At the PBEsol level, Cd₃Sn₃Se₅Te (C2/m) (on the lattice of Pb3Sn3Se5Te) (remark: doubtful: this method may have relaxed the cell to another structure than the given one) shows a density of electronic states g(E) within roughly 0.4 eV on either side of the Fermi level of 0.218 states/eV per atom.

According to rev-vdW-DF2, Nb₃SnS₅Se₃ (P3m1) (at 2 GPa) has a density of electronic states g(E) within roughly 0.4 eV on either side of the Fermi level of 0.497 states/eV per atom.

According to MS-B86bl, In₅AlN₃P₃ (P3m1) has a density of electronic states g(E) within roughly 0.4 eV on either side of the Fermi level of 0.057 states/eV per atom.

At the r²SCAN level, Ta2IrAl3 (P63/mmc) (at 16 GPa) shows a density of electronic states g(E) within roughly 0.4 eV on either side of the Fermi level of 0.458 states/eV per atom.

At the HSE06 level, Y₃Mn₃Zn₂N₂ (R3̄m) shows a density of electronic states g(E) within roughly 0.4 eV on either side of the Fermi level of 0.314 states/eV per atom, a spin polarisation of the electronic states near the Fermi level of 20.53 % and a maximum local spin moment of 3.970 Bohr magnetons.

According to N12, Li₃NpS₄ (Fmmm) has a density of electronic states g(E) within roughly 0.4 eV on either side of the Fermi level of 0.477 states/eV per atom, a spin polarisation of the electronic states near the Fermi level of 99.57 % and a maximum local spin moment of 2.461 Bohr magnetons.

At the HSE06 level, Ti8P2Sb5As (Fmm2) shows a density of electronic states g(E) within roughly 0.4 eV on either side of the Fermi level of 0.507 states/eV per atom.

According to PBEsol+SOC, Cr₂HfZr₂S₈ (C2/m) has a density of electronic states g(E) within roughly 0.4 eV on either side of the Fermi level of 0.372 states/eV per atom, a maximum local spin moment of 2.669 Bohr magnetons and a magnitude of the largest atomic orbital magnetic moment of 0.015 Bohr magnetons.